[HSE12s] Mg2V2O7 [C2/m], P substituting for O (4-fold site), 1 in 21: computed largest eigenvalue gap in the neighborhood of the Fermi level = 1.605 eV, computed E_gap (HOMO-LUMO) = 1.605 eV, net spin magnetization integrated over the cell = 1 μB, maximum spin magnetic moment on a single atom = 0.366 μB